DFT results

Compound; Case; Theory; Remark; Result
bare Ru(0001); "reaction [C4H6O2]H* + RuO4 → [C4H6O2]ORuO2(OH)* at a full inhibitor layer of butanoic acid (bound by nPrCOOH → C4H7O2* + ½ H2; 6.3 per nm²), 1.57 nm² cell, gas at 10 Pa"; transition-state theory on r²SCAN+rVV10; "not checked against measurements; an unconfirmed saddle; the adsorbed precursor is ionized, so this holds only at about one per cell; with estimated vibrations"; "Arrhenius parameter E_a for the rate constant from the adsorbed state at 250 °C 1.35 eV; base-10 logarithm of the Arrhenius A factor for reaction from the adsorbed precursor state in s⁻¹ at 250 °C 10.9; base-10 logarithm of the unimolecular rate constant from the adsorbed state in s⁻¹ at 250 °C -2.2"
bare Cu(111) surface; "reaction Ru(EtCp)2 → C14H17Ru* + H* (by C-H scission; Ru(EtCp)2 = bis(ethylcyclopentadienyl)ruthenium) at a full inhibitor layer of butyltrihydroxysilane (bound by Si(nBu)(OH)3 → SiC4H11O3* + ½ H2; 5.4 per nm²), supercell area 1.48 nm², p_gas = 10 Pa"; transition-state theory on r²SCAN+rVV10; "not checked against measurements; a surface atom is drawn up, over an unknown barrier; from a constrained structure, not a true saddle; the reference layer relaxed to a lower form; with estimated vibrations"; "Arrhenius parameter E_a for the rate constant from the adsorbed state at 250 °C 3.87 eV; base-10 logarithm of the Arrhenius A factor for reaction from the adsorbed precursor state in s⁻¹ at 250 °C 13.9; base-10 logarithm of the unimolecular rate constant from the adsorbed state in s⁻¹ at 250 °C -23.4; log10 of the reactive sticking coefficient at 250 °C -37.6"